DFT (r2SCAN) run on Ag8Mg16Ga7AlTe32 in I-42m, tetragonal, (101) surface finished: surface energy γ = 0.40 J m-2
band alignment in G0W0 (on r²SCAN's bands) run on Bi2O2(SO4) in C2/c, monoclinic, (100) surface finished: IP (G0W0) = 6.08 eV, EA (G0W0) = 1.51 eV
r²SCAN+rVV10 run on GeMoO2 in R-3m, (0001) surface finished: surface energy γ = 1.03 J m-2
r²SCAN+rVV10 run on Sc5O7 in C2/m, monoclinic, (20-3) surface finished: work function Φ = 3.45 eV
DFT (r2SCAN) run on CaRh4Ge6 in I-42m, tetragonal finished: magnetic moment per atom = 0.00 μB per atom
RPBE run on Fe3NiSi in P2_13, cubic, (111) surface finished: ΔE_C (RPBE) = 1.80 eV, ΔE_O (RPBE) = -1.23 eV, ΔE_C* − ΔE_O* (RPBE) = 3.03 eV
DFT (r2SCAN) run on stannite-type Cu2MgSnSe4, (001) surface finished: surface energy γ = 0.28 J m-2
r²SCAN+rVV10 run on Cu2Te3 in C2/m, monoclinic finished: atomic volume = 23.0 Å^3/atom
r²SCAN+rVV10 run on HfBeBi in Cmcm finished: D_calc = 10.56 g/cc, energy relative to the most stable decomposition products = -28 meV per atom, cohesive energy (E_coh) = 4.66 eV atom⁻¹, D(EF) = 0.32 per eV per atom
hybrid DFT (HSE06) run on ZnFeGe2O6 in C2/c finished: atomic volume = 11.6 Å^3/atom
DFT (r2SCAN) run on Dy2O3 in P-3m1, trigonal, (0001) surface finished: surface energy γ = 0.99 J m-2
a search for hops corrected in HSE06 (with a learned potential, which alone relaxed some or all structures) run on CuGa2O4 in I41/amd, ion: O, by: vacancy, directions: 3 finished: O vacancy migration barrier for 3D diffusion (HSE06) = 0.75 eV